## InTe₂ (indium telluride) [No. 12]
HSE06 results
remark: doubtful: it includes the strain energy of another functional's geometry
E_form: -0.20 eV atom⁻¹

## diaboleite (H₄Pb₂CuO₄Cl₂)
PBEsol results
E_form: -1.08 eV atom⁻¹

## Zr-Pt-Ni compound Zr₂PtNi [No. 38]
PET-OMat-S (machine-learned potential) results
E_form: -0.78 eV atom⁻¹

## Ta₂Nb₂TiN₅ (tantalum niobium titanium nitride) [No. 187]
PET-OMat-S (machine-learned potential) results
E_form: -1.26 eV atom⁻¹

## TiNbNiSi₃ (titanium niobium nickel silicide) [No. 38]
LDA results
remark: doubtful: it includes the strain energy of another functional's geometry
E_form: -0.52 eV atom⁻¹

## W-Ru-Ag-Al compound W₃Ru₃AgAl [No. 25]
PBEsol results
E_form: 0.26 eV atom⁻¹

## Sc₃Co₄Si₄ (scandium cobalt silicide) [No. 71]
r2SCAN results
E_form: -0.70 eV atom⁻¹

## Ta-Pt compound TaPt₃ [No. 225]
r2SCAN+SOC results
E_form: -0.44 eV atom⁻¹

## In4Al3As4Sb3 [R3m]
r2SCAN results
E_form: -0.34 eV atom⁻¹

## Mg₄Hf₄Cu₃AgIn₄ [No. 215]
r2SCAN results
E_form: -0.06 eV atom⁻¹

## Hf₅CN₄ [No. 166]
LDA results
E_form: -2.00 eV atom⁻¹

## NbW3Se8 [Pmm2]
optPBE-vdW results
E_form: -0.61 eV atom⁻¹